{"compound": "chlorinated m-HfO2(-111) with 2.3 terminal Cl per nm² plus 6.9 bridging Cl per nm²", "system": "F atom (bonded to 2 Hf of the surface) of reacted HF (split into F (on Hf) and H (on Cl)), adsorption density 0.76 nm⁻²", "method": "HSE06 ΔSCF on r2SCAN+rVV10 geometries", "remark": "its lab check passed, but had no case like this; other products may be lower", "binding energy E_b of the fluorine 1s level with respect to the vacuum level of the surface without adsorbates (calibrated to one measured line) [eV]": 691.17}